## IrNaS2 in #166
TASK results
electron effective mass m*: 0.49 m₀

## AsFrNa2Te4 in #121
TASK results
electron effective mass m*: 0.73 m₀

## VIrSn in F-43m
DFT (PBEsol) results
electron effective mass m*: 0.38 m₀

## Ga2O6Sr3 in #139
DFT (PBEsol) results
electron effective mass m*: 0.34 m₀

## Ca3Sn2O7 in Cmmm
r2SCAN+rVV10 results
electron effective mass m*: 0.31 m₀

## Cd3Mg2SeTe4 in #160
DFT-LDA results
electron effective mass m*: 0.11 m₀

## AgCaYF6 in P3
r2SCAN meta-GGA results
electron effective mass m*: 0.69 m₀

## AlGa2InS6 in #8
DFT-LDA results
electron effective mass m*: 0.18 m₀

## O4PbSr3 in #38
rVV10 results
electron effective mass m*: 0.60 m₀

## CaClNaSe in #160
DFT-LDA results
electron effective mass m*: 0.34 m₀

## BaSrPb in F-43m
TASK results
electron effective mass m*: 0.77 m₀

## Cl6Rb3Sc in #148
r2SCAN meta-GGA results
remark: doubtful
electron effective mass m*: 5.47 m₀

## Cd7S4Se3 in #160
DFT (PBEsol) results
electron effective mass m*: 0.08 m₀

## Cd2HgTe4Zn in #156
TASK results
electron effective mass m*: 0.10 m₀

## YScAu2O6 in P2/m
DFT (PBEsol) results
electron effective mass m*: 2.96 m₀

## Ga2LiNaS4 in #82
revTPSS results
electron effective mass m*: 0.33 m₀

## BiMgRb in #129
WC results
electron effective mass m*: 0.05 m₀

## In3Ga2AlAs6 in P3m1
r2SCAN meta-GGA results
electron effective mass m*: 0.04 m₀

## AlAsCdS in #160
DFT (PBEsol) results
electron effective mass m*: 0.12 m₀

## Ca2O7SrZr2 in #139
BEEF-vdW results
electron effective mass m*: 0.57 m₀

## ZrTeS4 in C2/m
r2SCAN+D3(BJ) results
remark: doubtful
electron effective mass m*: 0.27 m₀

## Ge4N8SiSn in #6
r2SCAN meta-GGA results
electron effective mass m*: 0.27 m₀

## Ba2O6TlV in #225
SCAN results
electron effective mass m*: 0.31 m₀

## MgO16W4Zn3 in #3
r2SCAN+D3(BJ)-ATM results
electron effective mass m*: 1.50 m₀